We ran r2SCAN on CdZnGeSe4 in I-4 (-1.2% uniaxial strain along [100]) and found that its energy relative to the unstrained structure is 0.336 meV/atom and its axial stress under uniaxial loading (tensile positive) is -0.341 GPa.